DFT results

According to RPBE, diffusion of gallium in bulk copper (remark: the same calculation in r2SCAN missed its lab check) has an energy penalty for substitutional occupancy by Ga relative to its most stable state there of 0.00 eV and an energy of the Ga_Cu–v_Cu pair above the most favourable Ga configuration there of 0.90 eV.